First-principles data

the sodium barium aluminum oxide NaBaAlO$_{3}$ in C2/c, No. 15 was studied in r2SCAN meta-GGA, where its net spin moment equals 0.00 μB per atom.
GaSi$_{3}$N$_{5}$ in P6$_{3}$/m, No. 176 was studied in r2SCAN meta-GGA, where its net spin moment equals 0.00 μB per atom.
the niobium chromium carbide Nb$_{2}$Cr$_{4}$C$_{3}$ in P2$_{1}$/m, No. 11 was studied in r2SCAN meta-GGA, where its net spin moment equals 0.00 μB per atom.
the ruthenium silicide Ru$_{3}$Si in P2$_{1}$/m, No. 11 was studied in r2SCAN meta-GGA (remark: the magnetic order is undecided), where its net spin moment equals 0.02 μB per atom.
Within r2SCAN meta-GGA, the manganese titanium nitride MnTiN$_{2}$ in P2/c, No. 13 is found to have a net spin moment of 0.00 μB per atom.
the lanthanum nickel tin sulfide La$_{2}$NiSnS$_{6}$ in P-1, No. 2 was studied in r2SCAN+rVV10, where its net spin moment equals 0.00 μB per atom.
the manganese cobalt tin silicide Mn$_{17}$Co$_{10}$SnSi$_{8}$ in I4/mmm, No. 139 was studied in r2SCAN meta-GGA, where its net spin moment equals 0.81 μB per atom.
Within r2SCAN meta-GGA, the Sc-Co-In compound Sc$_{2}$Co$_{2}$In in P4/mbm, No. 127 (remark: the magnetic order is undecided) is found to have a net spin moment of 0.37 μB per atom.
Within r2SCAN+rVV10, the manganese gold niobium sulfide MnAuNbS$_{4}$ in P-3m1, No. 164 (remark: the magnetic order is undecided) is found to have a net spin moment of 0.49 μB per atom.
Ag2CoGe2Te5 in P21 was studied in r2SCAN+rVV10, where its net spin moment equals 0.10 μB per atom.
Within r2SCAN+rVV10, Tl3GaSb4 in Pm is found to have a net spin moment of 0.00 μB per atom.
Within r2SCAN meta-GGA, V$_{2}$LaNaO$_{5}$F in Pmma, No. 51 is found to have a net spin moment of 0.00 μB per atom.
Within r2SCAN meta-GGA, the manganese nitride Mn$_{3}$N in P6$_{3}$22, No. 182 is found to have a net spin moment of 0.00 μB per atom.
Within r2SCAN meta-GGA, the Fe-Ru-Cu-Sn compound Fe$_{4}$Ru$_{7}$CuSn$_{4}$ in P-43m, No. 215 is found to have a net spin moment of 1.09 μB per atom.
Within r2SCAN meta-GGA, In3C2 in P21/m is found to have a net spin moment of 0.00 μB per atom.
the lanthanum manganese phosphide LaMn$_{2}$P$_{4}$ in I4/mmm, No. 139 was studied in r2SCAN meta-GGA, where its net spin moment equals 0.50 μB per atom.